DFT results

We ran r2SCAN+rVV10 on Ca₂RbCsAs₂ (P4mm, no. 99) and found that its energy separation between the two highest valence bands is 0.12 eV.